When Li3AgH4Se4 (P2) is calculated with HSE, the computed E_gap is 3.27 eV. We ran rVV10 on tetrabromomethane (CBr4) (I-42m) (P = 2 GPa) and found that its computed E_gap is 1.95 eV. We ran GGA-PBEsol on Mg7S5Se2 (R-3m) (under biaxial strain of -0.8% in the (0001) plane) and found that its computed E_gap is 1.88 eV. When HfNiSi2 (Pmn2_1) (using the NiPtSi2 cell parameters) is calculated with optB86b-vdW, the computed E_gap is 0.00 eV. We ran HSE on dimagnesium titanate (Mg2TiO4) (Imma) and found that its computed E_gap is 5.19 eV. We ran HSE on Pb3CdSnTe5 (R3m) (under biaxial strain of -0.8% in the (0001) plane) and found that its computed E_gap is 0.65 eV. When Co5Ti6 (Immm) (on the lattice of Co5Al6) is calculated with TM, the computed E_gap is 0.00 eV. When MoCo3Si4 (R3) (under biaxial strain of +1.5% in the (10-10) plane) is calculated with GGA-PBEsol, the computed E_gap is 0.00 eV. When La2NiAl4Ge2 (I4/mmm) (under biaxial strain of +2.4% in the (100) plane) is calculated with r2SCAN-L, the computed E_gap is 0.00 eV. We ran HSE on Ca2InBi5 (I4/mmm) and found that its computed E_gap is 0.00 eV. When FrKGaAgCl6 (F-43m) is calculated with SCAN, the computed E_gap is 1.37 eV. When MgAl (C2/m) (on the lattice of MgGa) is calculated with MS0, the computed E_gap is 0.00 eV. When unstrained MgAl (phase not stated) is measured, the band gap is 0 eV (metallic, no gap). We ran HSE on neptunium monoantimonide (NpSb) (P4/mmm) (remark: doubtful: it relaxed to a cell whose proportions differ from the given one's by over 8%) and found that its computed E_gap is 0.00 eV. When Ga2B4N5P (P3m1) (on the lattice of Al2B4N5P) is calculated with rev-vdW-DF2, the computed E_gap is 0.00 eV. We ran B3LYP on cubic silver tantalate and found that its computed E_gap is 3.71 eV. When cadmium metatantalate (CdTa2O6) (P4_2/mnm) is calculated with BEEF-vdW, the computed E_gap is 2.70 eV.